{"compound": "InGaZnO4", "space_group": "P2/m", "system": "Li on Zn's site next to N on O's site, Ga and Zn ordered in rows, charge +3, C1 symmetry, local vibrational mode: the 2nd highest of 3 found about its light atoms, an asymmetric O-N-O stretch", "method": "r2SCAN", "remark": "its lab check passed, but had no case like this; further local modes may be missing", "change in harmonic vibrational frequency on ¹⁵N labelling of the ¹⁴N atom of the defect [cm^-1]": -16.7, "isotope shift Δω of the harmonic mode frequency for the ⁶Li defect relative to the ⁷Li defect [cm^-1]": 3.0}
{"compound": "beta-Ga2O3", "space_group": "C2/m", "system": "Hf on Ga's site next to interstitial H, charge 0, at a 6-fold site of Ga, Cs symmetry, local vibrational mode: the highest of 3", "method": "r2SCAN", "harmonic frequency shift on replacing the defect's hydrogen with deuterium [cm^-1]": -420.4, "harmonic frequency ratio r = ω(H)/ω(D) for deuterium substitution of the defect's hydrogen": 1.376}